DFT results

Crystal, Space group, Functional, Result
K2Zn6O7, P42/mnm, r2SCAN+SOC, spin splitting of the valence band 0.00 meV; VB spin-splitting coefficient α 0.00 eV Å; spin-orbit-induced spin splitting in the conduction band 0.00 meV; spin-splitting parameter α of the conduction band 0.00 eV Å
SrAlSb2, C2/c, r2SCAN+rVV10 shifted to the HSE06 gap, refractive index at 589 nm at 9° to the c axis 3.78; b-axis refractive index at 589 nm 4.04; principal refractive index at 589 nm (axis close to the bc-plane normal) 4.62